Computed values

1. CuNiCoTi (space group #216): r2SCAN ΔHf -0.21 eV per atom
2. La4Pd2Ga5 (space group P2/m): r2SCAN ΔHf -0.67 eV per atom
3. Rb5Se3 (space group #87): r2SCAN+rVV10 ΔHf -1.24 eV per atom
4. InYCa2O (space group #123): r2SCAN ΔHf -1.62 eV per atom
5. TiBa3P3 (space group #64): r2SCAN+rVV10 ΔHf -1.27 eV per atom
6. EuHf(PO4)2 (space group C2/m): r2SCAN ΔHf -3.04 eV per atom
7. LaSe2F (space group #8): r2SCAN ΔHf -2.44 eV per atom
8. SnPt4Mg5 (space group #123): r2SCAN ΔHf -0.75 eV per atom